{"compound": "tetragonal SrTiO3", "space_group": "I4/mcm", "system": "Na on Sr's site next to interstitial H, charge 0, atom: O with 1 H at 0.97 Å, 2 Ti at 2.11 Å and 3 Sr at 2.75 to 3.08 Å, 1.0 Å from the defect", "method": "PBEsol ΔSCF on r2SCAN geometries", "remark": "such values missed their lab check", "O 1s core-level shift relative to the same site in the perfect crystal [eV]": 2.04, "O 1s core-level binding energy shift relative to the average over O sites in the perfect crystal [eV]": 2.03}
{"compound": "sapphire (aluminium oxide)", "system": "Al-site Ca adjacent to Al-site Ga, charge -1, atom: O with 2 Al at 1.80 to 1.90 Å, 1 Ga at 1.88 Å and 1 Ca at 2.28 Å, 1.9 Å from the defect", "method": "HSE06 ΔSCF on r2SCAN geometries", "remark": "such values missed their lab check", "O 1s core-level shift (CLS) referenced to the ideal bulk crystal [eV]": -0.89}
{"compound": "TiO2(001) (anatase, hydroxylated, terminal OH at 4.7 nm⁻²)", "system": "O atom (bonded to C, and to Ti of the surface) of intact adsorbed butanal, areal coverage of 0.78 per square nanometer", "method": "r2SCAN ΔSCF on r2SCAN+rVV10 geometries", "remark": "not checked against measurements; the real surface's full reconstruction is left out; at best metastable, as a reacted form is lower; a bond of the surface opens", "core-level O 1s binding-energy shift (relative to O bonded to C in gaseous butanal) [eV]": -1.22, "initial-state part of the O 1s shift (relative to O bonded to C in gaseous butanal) [eV]": 1.18, "final-state (screening) part of the O 1s shift (relative to O bonded to C in gaseous butanal) [eV]": -2.40}
{"compound": "amorphous SiO2 between TiN(001) electrodes with 1.7 more O per nm²", "system": "O atom (bonded to 2 Si at 1.64 to 1.76 Å and 1 Ti at 2.17 Å; 3.0 Å from the defect's centre; 2.1 Å into the amorphous SiO2 from the electrode's outer plane) at H on O's site (2.0 Å into the amorphous SiO2 from the electrode's outer plane) in a stack", "method": "r2SCAN ΔSCF", "remark": "atoms' shifts narrowly missed their lab check; one small model of the interface", "O 1s CLS vs. the same atom with the defect absent [eV]": -0.79}
{"compound": "a-InGaZnO (In:Ga:Zn = 3:1:2)", "system": "O atom (neighbours Ga at 1.88 Å (which has 4 O), In at 2.08 Å (5 O), Zn at 2.16 Å (4 O), In at 2.28 Å (6 O); 2.06 Å from the defect) at an O vacancy (charge +2; the missing O was bonded to 1 In, 1 Ga and 1 Zn; nearest metals Zn at 1.8 Å, Ga at 2.0 Å, In at 2.6 Å, In at 3.3 Å and In at 3.4 Å)", "method": "HSE06 ΔSCF on r2SCAN geometries", "remark": "not checked against measurements; a learned potential made the glass; the structure isn't a minimum in HSE06; without the cell's charged background, about 0.2 eV higher per unit of positive charge", "ΔEB(O 1s) with respect to the pristine-film O average [eV]": 0.57}
{"compound": "a-InGaZnO (In:Ga:Zn = 2:1:1)", "system": "O atom (neighbours Ga at 1.79 Å (which has 4 O), Ga at 1.89 Å (5 O), In at 2.13 Å (6 O); 3.44 Å from the defect) at an O vacancy holding two H (charge 0; as two H on metals; the missing O was bonded to 1 In, 2 Ga and 1 Zn; nearest metals Ga at 1.7 Å, Zn at 1.8 Å, In at 2.2 Å, Ga at 3.1 Å and In at 3.7 Å)", "method": "HSE06 ΔSCF on r2SCAN geometries", "remark": "not checked against measurements; a learned potential made the glass", "ΔEB(O 1s) with respect to the pristine-film O average [eV]": -0.31}
{"compound": "m-ZrO2(010) with TiN(001) top and bottom electrodes and 5.5 additional O atoms per nm²", "system": "O atom (bonded to 1 Mg at 1.99 Å and 2 Zr at 2.00 to 2.05 Å; bonded to the added Mg; 4.2 Å into the monoclinic ZrO2(010) from the electrode's outer plane) at Mg on Zr's site (3.2 Å into the monoclinic ZrO2(010) from the electrode's outer plane) in a stack", "method": "PBEsol ΔSCF on r2SCAN geometries", "remark": "atoms' shifts narrowly missed their lab check; one small model of the interface; includes a wider rearrangement of the stack; the shift's zero is unsure by a few tenths of an eV", "O 1s XPS chemical shift relative to the average binding energy 3–5.5 Å from the metal electrode in defect-free monoclinic ZrO2(010) [eV]": -0.63, "initial-state part of the O 1s XPS chemical shift, measured from the mean line position 3–5.5 Å away from the metal in (010)-oriented monoclinic ZrO2 with the defect absent [eV]": -0.80, "O 1s final-state shift relative to the mean line of defect-free monoclinic ZrO2(010) between 3 and 5.5 Å from the metal [eV]": 0.17}
{"compound": "Al2O3 on As-terminated In0.5Ga0.5As(001)", "system": "O atom (bonded to 3 Al at 1.76 to 1.87 Å; 3.2 Å from the defect's centre; 5.0 Å into the amorphous Al2O3 from the interface) at an O vacancy (charge 0; 2.8 Å into the amorphous Al2O3 from the interface) in a stack", "method": "r2SCAN ΔSCF on HSE06 geometries", "remark": "atoms' shifts narrowly missed their lab check; one small model of the interface; the alloy is an ordered stand-in; not converged with the cell's size", "ΔEB(O 1s) referenced to the average line position inside the a-Al2O3 layer without the defect [eV]": -0.48}